Q: What does PBEsol give for the (110) surface of CaAlTiN3 (space group Cc) (remark: may be polar)?
A: The γ_surf is 1.6 J m⁻².

Q: What does r2SCAN give for the (10-10) surface of MgZn2O3 (space group P63mc)?
A: The γ_surf is 1.2 J m⁻².

Q: What does r2SCAN give for the (100) surface of Mg2MoO4 (space group Fd-3m)?
A: The γ_surf is 1.2 J m⁻².

Q: What does r2SCAN give for a (101)-oriented tetragonal Ca₂H₂Te surface (space group I4/mmm, No. 139) (remark: perhaps lowered by a distortion)?
A: The γ_surf is 0.6 J m⁻².

Task: estimate the r2SCAN result for a (211)-oriented tetragonal Cu₄AlS₅ surface (space group I4̄, No. 82).
Answer: γ_surf 0.7 J m⁻²

Task: estimate the r2SCAN result for the (01-12) surface of Au2In3 (space group P-3m1).
Answer: γ_surf 0.5 J m⁻²

Q: What does r2SCAN+rVV10 give for a (210)-oriented orthorhombic AgAl(AsO₄)F surface (space group Pnna, No. 52) (remark: perhaps lowered by a distortion)?
A: The γ_surf is 1.0 J m⁻².

Task: estimate the r2SCAN result for a (100)-oriented orthorhombic Nb₁₉Ge₅ surface (space group Pmmm, No. 47).
Answer: γ_surf 2.2 J m⁻²

Q: What does r2SCAN give for a (100)-oriented triclinic KY₂BiAl₂Ti₂O₁₂ surface (space group P1, No. 1) (remark: may be polar)?
A: The γ_surf is 1.0 J m⁻².

Task: estimate the r2SCAN+rVV10 result for the (111) surface of CuCdBS3 (space group Cc) (remark: perhaps lowered by a distortion).
Answer: γ_surf 0.6 J m⁻²

Q: What does r2SCAN+rVV10 give for the (112) surface of LiBF4 (space group Cmcm)?
A: The γ_surf is 0.3 J m⁻².

Q: What does r2SCAN+U give for a (011̄2)-oriented rhombohedral NiMnCr₂O₆ surface (space group R3, No. 146) (remark: may be polar)?
A: The γ_surf is 1.5 J m⁻².

Task: estimate the r2SCAN result for a (301)-oriented monoclinic Na₂GaAlSn₄ surface (space group P2₁, No. 4).
Answer: γ_surf 0.6 J m⁻²

Q: What does r2SCAN+rVV10 give for a (001)-oriented tetragonal LiIn₄P₃Te₂ surface (space group I4̄m2, No. 119) (remark: may be polar)?
A: The γ_surf is 0.8 J m⁻².

Task: estimate the r2SCAN+rVV10 result for a (100)-oriented triclinic LiLa₃Y₃Al₃Se₁₄ surface (space group P1, No. 1).
Answer: γ_surf 0.7 J m⁻²

Q: What does r2SCAN+rVV10 give for a (130)-oriented orthorhombic CsCuHfTe₃ surface (space group Cmcm, No. 63)?
A: The γ_surf is 0.4 J m⁻².